Task: estimate the RPBE on r2SCAN+rVV10 geometries result for an orthorhombic (Pca2_1) Hf0.5Zr0.5O2(001) ferroelectric capacitor with W-terminated WN(0001) electrodes at zero bias (thickness = 8 cation planes, ordered alloy configuration, misfit strain applied to the NiAs-type WN electrodes, abrupt interfaces and a single domain assumed, polarization w.r.t. nonpolar cubic fluorite) (remark: the same calculation in r2SCAN+rVV10 missed its lab check; the electrode is strained by up to 7.2%; includes any change in the interface's bonding).
Answer: change in electron barrier height on polarisation reversal (pointing away from the electrode minus towards it) 0.05 eV

Q: What does LDA on r2SCAN+rVV10 geometries give for a shorted MFM capacitor with a Pca21 HfO2(001) ferroelectric layer and SrVO3(001) electrodes (VO2 termination) (8 cation planes thick, cubic perovskite SrVO3 strained to fit the film, abrupt single-domain model, polarization counted from cubic fluorite) (remark: the same calculation in r2SCAN+rVV10 missed its lab check; the electrode is strained by up to 7.2%; an electrode reconstructed; sensitive to spin; includes any change in the interface's bonding)?
A: The change in electron barrier height on polarisation reversal (pointing away from the electrode minus towards it) is -0.56 eV.

Q: What does RPBE on r2SCAN+rVV10 geometries give for a polar tetragonal (P4mm) BaTiO3(001) slab between the (001) faces of two short-circuited platinum electrodes (film: 17 cation layers, termination: TiO2, biaxial strain: -1%, electrodes: Pt (fcc) strained to the film, model: abrupt single-domain) (remark: the same calculation in r2SCAN+rVV10 missed its lab check; sensitive to the k-mesh; carriers spilled into the film in r2SCAN+rVV10, so barriers and fields reflect a pinned band edge, not the interface; includes any change in the interface's bonding)?
A: The change in electron barrier height on polarisation reversal (pointing away from the electrode minus towards it) is 0.68 eV.

Q: What does PBEsol on r2SCAN+rVV10 geometries give for a shorted capacitor of wurtzite Al0.67Sc0.33N (0001) between Al(111) electrodes (8 cation planes thick, ordered alloy with zigzag chains of the rarer cation, fcc Al strained to fit the film, abrupt single-domain model, with 1/3 N removed for each outermost cation at its top interface, at the top electrode) (remark: the same calculation in r2SCAN+rVV10 missed its lab check; an electrode reconstructed; includes any change in the interface's bonding)?
A: The change in electron barrier height on polarisation reversal (pointing away from the electrode minus towards it) is 0.24 eV.

Q: What does PBEsol on r2SCAN+rVV10 geometries give for a shorted capacitor of polar (Pca21) ZrO2 (001) between Ru(0001) electrodes (8 cation planes thick, hcp Ru strained to fit the film, abrupt single-domain model, polarization counted from cubic fluorite) (remark: the same calculation in r2SCAN+rVV10 missed its lab check; the electrode is strained by up to 5.5%; includes any change in the interface's bonding)?
A: The change in electron barrier height on polarisation reversal (pointing away from the electrode minus towards it) is -0.17 eV.

Task: estimate the PBEsol with a finer k-mesh on r2SCAN+rVV10 geometries result for a shorted capacitor of wurtzite Al0.67Sc0.33N (0001) between Ir(110) electrodes (8 cation planes thick, ordered alloy with zigzag chains of the rarer cation, fcc Ir strained to fit the film, abrupt single-domain model) (remark: the same calculation in r2SCAN+rVV10 missed its lab check; includes any change in the interface's bonding).
Answer: change in electron barrier height on polarisation reversal (pointing away from the electrode minus towards it) 0.57 eV

Task: estimate the TASK on r2SCAN+rVV10 geometries result for a shorted capacitor of polar (Pca21) Hf0.5Zr0.5O2 (001) between Mo(110) electrodes (8 cation planes thick, ordered alloy, bcc Mo strained to fit the film, abrupt single-domain model, polarization counted from cubic fluorite, with Nb in place of all the outermost cations and 1/2 O added for each outermost cation at its top interface, at the bottom electrode) (remark: the same calculation in r2SCAN+rVV10 missed its lab check; includes any change in the interface's bonding).
Answer: change in electron barrier height on polarisation reversal (pointing away from the electrode minus towards it) 0.22 eV

Q: What does r2SCAN+rVV10 give for an orthorhombic (Pca2_1) Hf0.5Zr0.5O2(001) ferroelectric capacitor with Hf-terminated HfN(111) electrodes at zero bias (8 cation monolayers, chemically ordered, rocksalt HfN epitaxially strained to the ferroelectric, atomically sharp interfaces, monodomain, P referenced to the Fm-3m fluorite phase) (remark: this method missed its lab check; the electrode is strained by up to 5.3%; includes any change in the interface's bonding)?
A: The change in electron barrier height on polarisation reversal (pointing away from the electrode minus towards it) is 0.34 eV, the ΔφBn on switching P from pointing toward the electrode to pointing away from it, scaled to the thick-film limit is 0.38 eV and the effective electrode screening length (λ_eff) is 0.030 Å.

Q: What does PBEsol on r2SCAN+rVV10 geometries give for a shorted capacitor of wurtzite Al0.67Sc0.33N (0001) on Ti-ended TiN(111) and under Ru(0001) (8 cation planes thick, ordered alloy with zigzag chains of the rarer cation, rock-salt TiN and hcp Ru strained to fit the film, abrupt single-domain model, at the bottom electrode) (remark: the same calculation in r2SCAN+rVV10 missed its lab check; the bottom electrode is strained by up to 5.6%; includes any change in the interface's bonding)?
A: The change in electron barrier height on polarisation reversal (pointing away from the electrode minus towards it) is -0.91 eV.

Task: estimate the r2SCAN+rVV10 result for a shorted capacitor of wurtzite Al0.67Sc0.33N (0001) between N-ended VN(111) electrodes (8 cation planes thick, ordered alloy with zigzag chains of the rarer cation, rock-salt VN strained to fit the film, abrupt single-domain model) (remark: this method missed its lab check; an electrode reconstructed; sensitive to spin; includes any change in the interface's bonding).
Answer: change in electron barrier height on polarisation reversal (pointing away from the electrode minus towards it) 0.05 eV, ΔφBn on switching P from pointing toward the electrode to pointing away from it, scaled to the thick-film limit 0.06 eV and effective electrode screening length (λ_eff) 0.002 Å

Q: What does r2SCAN+rVV10 give for a shorted metal-ferroelectric-metal structure of Pca2_1 ZrO2(001) with Zr(0001) as top and bottom electrodes (8-cation-layer monodomain film, sharp interfaces, hcp Zr electrodes strained to the film lattice, P referenced to cubic fluorite) (remark: this method missed its lab check; the electrode is strained by up to 6.2%; an electrode reconstructed; includes any change in the interface's bonding)?
A: The change in electron barrier height on polarisation reversal (pointing away from the electrode minus towards it) is -0.18 eV, the ΔφBn on switching P from pointing toward the electrode to pointing away from it, scaled to the thick-film limit is -0.18 eV and the effective electrode screening length (λ_eff) is -0.014 Å.

Q: What does LDA on r2SCAN+rVV10 geometries give for a polar tetragonal (P4mm) PbZr0.5Ti0.5O3(001) slab between the (001) faces of two short-circuited platinum electrodes (17 cation planes thick, ending in PbO, ordered alloy, fcc Pt strained to fit the film, abrupt single-domain model) (remark: the same calculation in r2SCAN+rVV10 missed its lab check; includes any change in the interface's bonding)?
A: The change in electron barrier height on polarisation reversal (pointing away from the electrode minus towards it) is 0.46 eV.